Simulation summary

* the aqueous cleavage of the Si-Si bond of SiH(SiH3)2-SiH3 (a cluster model of silicon) by HO2⁻ (keeping its O-O bond), 3 further explicit waters, etchant at 1 mol/L, associative path: ωB97M-V/SMD//B3LYP-D4 (remark: this method missed its lab check; the change with temperature is unreliable) Gibbs energy of activation at 80 °C taken as the largest increase from the reactants or any preceding minimum 93.4 kJ/mol, base-10 logarithm of the per-bond Eyring rate in s⁻¹ at 80 °C and an etchant concentration of 1 mol L⁻¹ -1.0
* the aqueous cleavage of the Ge-N bond of Ge(OH)3-NH2 (a cluster model of the oxidised surface of a nitride of Ge) by H2O2 (keeping its O-O bond), 3 further explicit waters, etchant at 1 mol/L, associative path: ωB97M-V/SMD//B3LYP-D4 (remark: this method missed its lab check; the change with temperature is unreliable) Gibbs energy of activation at 80 °C taken as the largest increase from the reactants or any preceding minimum 64.3 kJ/mol, base-10 logarithm of the per-bond Eyring rate in s⁻¹ at 80 °C and an etchant concentration of 1 mol L⁻¹ 3.4
* aqueous-phase reaction of F⁻ with Si(SiH3)(OH)F-SiH3 (Si cluster model) that breaks the Si-Si bond, 3 additional explicit H₂O, etchant at 1 mol L⁻¹, associative reaction path: ωB97M-V/SMD//B3LYP-D4 (remark: this method missed its lab check; the change with temperature is unreliable) Gibbs energy of activation at 80 °C taken as the largest increase from the reactants or any preceding minimum 53.9 kJ/mol, base-10 logarithm of the per-bond Eyring rate in s⁻¹ at 80 °C and an etchant concentration of 1 mol L⁻¹ 4.9
* the aqueous cleavage of the Si-O bond of Si(OH)3-OAl(OH)3⁻ (a cluster model of a silicate of Al) by F⁻, 3 further explicit waters, etchant at 1 mol/L, associative path: ωB97M-V/SMD//B3LYP-D4 (remark: this method missed its lab check; the change with temperature is unreliable; continuum solvation is poor at so high a charge; the metal has fewer neighbors than in many solids, so may react far more easily than its film; the metal may hold too few waters; forms with a further bridge, which can be much lower, were left out) Gibbs energy of activation at 80 °C taken as the largest increase from the reactants or any preceding minimum 113.6 kJ/mol, base-10 logarithm of the per-bond Eyring rate in s⁻¹ at 80 °C and an etchant concentration of 1 mol L⁻¹ -3.9
* the aqueous cleavage of the Si-O bond of Si(OSiH3)2(SiH3)-OSiH3 (a cluster model of silicon's native oxide) by water (helped by H3PO4), 3 further explicit waters, etchant at 1 mol/L, direct path with no adduct: ωB97M-V/SMD//B3LYP-D4 (remark: this method missed its lab check; the change with temperature is unreliable) Gibbs energy of activation at 80 °C taken as the largest increase from the reactants or any preceding minimum 109.5 kJ/mol, base-10 logarithm of the per-bond Eyring rate in s⁻¹ at 80 °C and an etchant concentration of 1 mol L⁻¹ -3.3, Gibbs energy of activation at 160 °C taken as the largest increase from the reactants or any preceding minimum 127.8 kJ/mol, base-10 logarithm of the per-bond Eyring rate in s⁻¹ at 160 °C and an etchant concentration of 1 mol L⁻¹ -2.5
* aqueous reaction of water with the SiGe model cluster SiH2(OH)-Ge(GeH3)3 that breaks the Si–Ge bond, +3 explicit H2O, pure H2O, direct, no adduct: ωB97M-V/SMD//B3LYP-D4 (remark: this method missed its lab check; the change with temperature is unreliable; ωB97M-V's barriers for Ge and SiGe are far above those from measured etch rates) Gibbs energy of activation at 80 °C taken as the largest increase from the reactants or any preceding minimum 74.6 kJ/mol, log₁₀(k_TST/s⁻¹) per bond (pure H₂O, 80 °C) 1.8, Gibbs energy of activation at 160 °C taken as the largest increase from the reactants or any preceding minimum 87.5 kJ/mol, log₁₀(k_TST/s⁻¹) per bond (pure H₂O, 160 °C) 2.4
* aqueous cleavage of the Si-O bond of Si(OH)2(O⁻)-OSiH3 (a cluster model of SiO2 in an alkali) by water (helped by H3PO4), 3 additional explicit H₂O, etchant at 1 mol L⁻¹, associative reaction path: ωB97M-V/SMD//B3LYP-D4 (remark: this method missed its lab check; the change with temperature is unreliable) Gibbs energy of activation at 80 °C taken as the largest increase from the reactants or any preceding minimum 57.3 kJ/mol, base-10 logarithm of the per-bond Eyring rate in s⁻¹ at 80 °C and an etchant concentration of 1 mol L⁻¹ 4.4, Gibbs energy of activation at 160 °C taken as the largest increase from the reactants or any preceding minimum 58.2 kJ/mol, base-10 logarithm of the per-bond Eyring rate in s⁻¹ at 160 °C and an etchant concentration of 1 mol L⁻¹ 5.9
* Ge-O bond breaking by HF2⁻(aq) in GeO2 modeled as a GeF3-OGe(OH)3 cluster, 3 additional explicit H₂O, etchant at 1 mol L⁻¹, associative reaction path: ωB97M-V/SMD//B3LYP-D4 (remark: this method missed its lab check; the change with temperature is unreliable) largest free energy barrier at 80 °C measured from the reactants or any preceding on- or off-pathway minimum 48.0 kJ/mol, base-10 logarithm of the per-bond Eyring rate in s⁻¹ at 80 °C and an etchant concentration of 1 mol L⁻¹ 5.8
* HF-induced rupture of the Si–Si bond in the model silicon cluster Si(OH)3-SiH3 in water with HCl present, extra explicit H2O: 3, etchant: 1 mol/L, preassociated, mechanism: associative: ωB97M-V/SMD//B3LYP-D4 (remark: this method missed its lab check; the change with temperature is unreliable) Gibbs energy of activation at 80 °C taken as the largest increase from the reactants or any preceding minimum 99.7 kJ/mol, log10 of the pseudo-first-order Eyring rate constant per bond in s⁻¹ at 80 °C and 1 mol/L preassociated etchant -1.9
* the aqueous cleavage of the Si-N bond of Si(OH)3-NH2 (a cluster model of silicon nitride) by HF with acetic acid, 3 further explicit waters, etchant at 1 mol/L, its parts already together, associative path: ωB97M-V/SMD//B3LYP-D4 (remark: this method missed its lab check; the change with temperature is unreliable; ωB97M-V's Si-N barriers are far below those from measured etch rates) Gibbs energy of activation at 80 °C taken as the largest increase from the reactants or any preceding minimum 12.9 kJ/mol, log10 of the pseudo-first-order Eyring rate constant per bond in s⁻¹ at 80 °C and 1 mol/L preassociated etchant 11.0
* aqueous cleavage of the Ge-Ge bond of GeH2(GeH3)-GeH3 (a cluster model of germanium) by HF with acetic acid, extra explicit H2O: 3, etchant: 1 mol/L, preassociated, pathway: direct, no adduct: ωB97M-V/SMD//B3LYP-D4 (remark: this method missed its lab check; the change with temperature is unreliable; ωB97M-V's barriers for Ge and SiGe are far above those from measured etch rates) Gibbs energy of activation at 80 °C taken as the largest increase from the reactants or any preceding minimum 166.0 kJ/mol, log10 of the pseudo-first-order Eyring rate constant per bond in s⁻¹ at 80 °C and 1 mol/L preassociated etchant -11.7
* aqueous oxidation of the Si-Si bond of Si(OH)F-Si on an edge of a ten-atom cage cut from silicon and capped with H, as on a (100) face (a cluster model of silicon) by peracetic acid, stepwise oxidative pathway, 1 M etchant, 3 added explicit waters: ωB97M-V/SMD//B3LYP-D4 (remark: this method missed its lab check; the change with temperature is unreliable) Gibbs energy of activation at 80 °C taken as the largest increase from the reactants or any preceding minimum 79.4 kJ/mol, base-10 logarithm of the per-bond Eyring rate in s⁻¹ at 80 °C and an etchant concentration of 1 mol L⁻¹ 1.1
* Si–O scission (cluster: Si(OSiH3)(CH3)2-OSiH3, model for: low-k OSG, etchant: HF, solvent: water), 3 additional explicit H₂O, etchant at 1 mol L⁻¹, associative reaction path: ωB97M-V/SMD//B3LYP-D4 (remark: this method missed its lab check; the change with temperature is unreliable) Gibbs energy of activation at 80 °C taken as the largest increase from the reactants or any preceding minimum 101.0 kJ/mol, base-10 logarithm of the per-bond Eyring rate in s⁻¹ at 80 °C and an etchant concentration of 1 mol L⁻¹ -2.1
* Si-N acid hydrolysis in SiH(NH2)2-NHSiH3 (cluster model of H-rich nitride or polysilazane, etchant: H3O⁺, solvent: water), 3 additional explicit H₂O, etchant at 1 mol L⁻¹, associative reaction path: ωB97M-V/SMD//B3LYP-D4 (remark: this method missed its lab check; the change with temperature is unreliable; probably overstates the barrier, as another protonated group would leave first; another path, with a much lower barrier, may be taken instead; ωB97M-V's Si-N barriers are far below those from measured etch rates) Gibbs energy of activation at 80 °C taken as the largest increase from the reactants or any preceding minimum 61.2 kJ/mol, base-10 logarithm of the per-bond Eyring rate in s⁻¹ at 80 °C and an etchant concentration of 1 mol L⁻¹ 3.8, Gibbs energy of activation at 160 °C taken as the largest increase from the reactants or any preceding minimum 64.6 kJ/mol, base-10 logarithm of the per-bond Eyring rate in s⁻¹ at 160 °C and an etchant concentration of 1 mol L⁻¹ 5.2
* Hf-O bond-breaking reaction in aqueous etching of Hf silicate by the F⁻ ion (cluster model HfF3-OSi(OH)3), extra explicit waters: 3, etchant: 1 M, path: new group binds to the metal first: ωB97M-V/SMD//B3LYP-D4 (remark: this method missed its lab check; the change with temperature is unreliable; rough, as its top isn't a saddle; the metal has fewer neighbors than in many solids, so may react far more easily than its film; the metal may hold too few waters; ωB97M-V's barriers on metals are below measured ones; forms with a further bridge, which can be much lower, were left out) Gibbs energy of activation at 80 °C taken as the largest increase from the reactants or any preceding minimum 60.1 kJ/mol, base-10 logarithm of the per-bond Eyring rate in s⁻¹ at 80 °C and an etchant concentration of 1 mol L⁻¹ 4.0
* aqueous Si-O scission with F⁻ as the etching species (Si(OH)3-OSi(OH)3 cluster for SiO2), 3 additional explicit H₂O, etchant at 1 mol L⁻¹, associative reaction path: ωB97M-V/SMD//B3LYP-D4 (remark: this method missed its lab check; the change with temperature is unreliable) Gibbs energy of activation at 80 °C taken as the largest increase from the reactants or any preceding minimum 63.3 kJ/mol, base-10 logarithm of the per-bond Eyring rate in s⁻¹ at 80 °C and an etchant concentration of 1 mol L⁻¹ 3.5